According to a mean-field microkinetic model on optB88-vdW//rev-vdW-DF2 (worse than guessing on published processes), MoSi2 deposited by thermal ALD (MoCl4 pulse, then SiH4 pulse, then H2 pulse) on Mo/Si-terminated tetragonal MoSi2(110) (doses: 10 Pa for 2 s then 100 Pa for 10 s then 100 Pa for 10 s, with 5 s purges) (remark: this model missed its lab check; no growth of MoSi2; that may be false, as this functional puts deposition too far uphill) has a net GPC (Mo, 100 °C) of 0.11 atoms/nm² and a net GPC (Si, 100 °C) of 0.22 atoms/nm².
According to HSE06 ΔSCF on r²SCAN+rVV10 geometries, a C atom (in C10H10Y; bonded to H, 2 C and Y; one of 10 alike) of the adsorbed product of the step O-H* + YCp3 → O-Y(C5H5)2* + CpH on silanol-terminated SiO2 (α-cristobalite, (101) face) with 4.9 single ≡Si–OH sites per nm² (θ = 0.61 nm⁻²) (remark: not checked against measurements; the product may have lower forms) has a core-level C 1s binding-energy shift (relative to C bonded to H, 2 C and Y in gaseous YCp3) of -0.31 eV.
According to DFT-HSE06, interstitial H near the interface of SiO2 on 4H-SiC(1-100) (1.7 Å into the amorphous SiO2 from interface 1, bonded to 1 O at charge +1, bonded to 1 O at charge -1) (remark: one site in one model; shallow levels aren't counted; its rebonding leaves an atom further out short of a bond; involves a charge that breaks a bond of the interface's own; the H stays a proton, with its electrons on the stack's own atoms) has a most stable defect charge state at the valence-band edge of 4H-SiC of 1 e and a most stable charge state when EF lies at the CBM of 4H-SiC of -1 e.
At the r²SCAN with HSE06 band edges level, Sb on Zn's site in Zn4SeS3 (space group P-43m) (an ordered alloy, with the pure elements as reservoirs) (remark: not checked against measurements) shows a formation energy ΔEf with the Fermi level at the center of the bandgap of 3.09 eV and a stable charge state q at midgap EF of 1 e.